First-principles data

InGaZnO₄ (indium gallium zinc oxide) [P2/m], W_Ga, Ga and Zn ordered in rows, charge +3 by r2SCAN → q_Bader(O) at 1.8 Å from the defect centre (mean of 3 atoms, lower-valued of 2 distinct sets there) -1.15 e, Bader charge on a single O atom at 1.8 Å from the defect centre, the higher of 2 distinct values there -1.10 e, O Bader charge (one atom, 2.1 Å from the defect center) -1.29 e, Ga Bader charge (one atom, 3.3 Å from the defect center) 1.90 e, avg. Bader charge (6 Zn sites, 3.4 Å from defect center) 1.33 e, avg. Bader charge (2 Ga sites, 3.4 Å from defect center) 1.93 e
thermal ALD of TiN on N/Ti-terminated TiN(100) from TiBr4, then N2H4, doses: 10 Pa for 2 s then 100 Pa for 10 s, with 5 s purges by a mean-field microkinetic model on rev-vdW-DF2 (worse than guessing on published processes) (remark: this model missed its lab check; the model lacks some of a nitride's states, so a lack of growth may be false; whether it grows is reversed if a metal atom can join or leave the film with one halogen; no growth of TiN; that may be false, as this functional puts deposition too far uphill) → net growth per cycle of nitrogen at a deposition temperature of 400 °C 0.00 atoms/nm², net growth per cycle of titanium at a deposition temperature of 400 °C 0.00 atoms/nm²
the reaction Al(N(CH3)2)2(Cp)* → Al(N(CH3)2)2* + (Cp)* on Al/Co-terminated CoAl(110) by harmonic transition-state theory on RPBE//rev-vdW-DF2 (remark: the program warned about an electronic state) → log10 of the forward rate constant in s⁻¹ at 200 °C 12.2, log10 of the forward rate constant in s⁻¹ at 300 °C 12.5, log10 of the forward rate constant in s⁻¹ at 400 °C 12.7
bare Ru(0001) surface, surface Ru atom (bonded to 9 Ru, and to N of the adsorbate; 0.1 Å above the adsorbate-free surface's top heavy atom; one of 2 alike) beside the adsorbed product of the step Ti(NMe2)4 → Ti(NMe2)3* + NMe2*, coverage 0.99 per nm² by r2SCAN ΔSCF on r2SCAN+rVV10 geometries (remark: its lab check passed, but had no case like this; the product may have lower forms) → Ru 3d5/2 core-level binding energy relative to E_F (calibrated against one experimental peak) 279.75 eV, Ru 3d5/2 core-level shift with respect to the substrate line -0.24 eV, Ru 3d5/2 BE shift from the substrate line (initial-state part only) -0.19 eV, final-state contribution to the Ru 3d5/2 core-level shift relative to the substrate peak -0.05 eV